First-principles data

Li$_2$BaSi (Pmmn, No. 59), r²SCAN geometry, a < c < b setting / r²SCAN with spin–orbit coupling (remark: its Fermi surface is small, so slight doping could change this greatly) / resistivity–mean free path product for transport along a, constant-λ approximation 150 ×10⁻¹⁶ Ω m² / (ρ₀λ)_b, constant mean free path 303 ×10⁻¹⁶ Ω m² / c-axis ρ₀λ figure of merit in the constant-mean-free-path approximation 265 ×10⁻¹⁶ Ω m² / resistivity scaling figure of merit ρλ (constant-λ approximation, from orientation-averaged σ) 218 ×10⁻¹⁶ Ω m²
La2Ni2In (Pbam), r2SCAN structure, axes c < a < b / LAK / resistivity–mean free path product for transport along a, constant-λ approximation 33.1 ×10⁻¹⁶ Ω m² / (ρ₀λ)_b, constant mean free path 25.2 ×10⁻¹⁶ Ω m² / c-axis ρ₀λ figure of merit in the constant-mean-free-path approximation 14.9 ×10⁻¹⁶ Ω m² / resistivity scaling figure of merit ρλ (constant-λ approximation, from orientation-averaged σ) 21.9 ×10⁻¹⁶ Ω m²
B33 ZrPd, r²SCAN geometry, a < c < b setting / r2SCAN meta-GGA (remark: the lattice has imaginary phonons at 295 K in one or more functionals) / resistivity–mean free path product for transport along a, constant-λ approximation 14.7 ×10⁻¹⁶ Ω m² / (ρ₀λ)_b, constant mean free path 18.4 ×10⁻¹⁶ Ω m² / c-axis ρ₀λ figure of merit in the constant-mean-free-path approximation 21.7 ×10⁻¹⁶ Ω m² / resistivity scaling figure of merit ρλ (constant-λ approximation, from orientation-averaged σ) 17.8 ×10⁻¹⁶ Ω m²
Pd$_5$AgP (P4/mmm, No. 123) / DFT (PBEsol) (remark: not checked against measurements) / resistivity–mean free path product for transport along a, constant-λ approximation 11.5 ×10⁻¹⁶ Ω m² / c-axis ρ₀λ figure of merit in the constant-mean-free-path approximation 13.1 ×10⁻¹⁶ Ω m² / ρλ averaged over directions at constant λ 12.0 ×10⁻¹⁶ Ω m²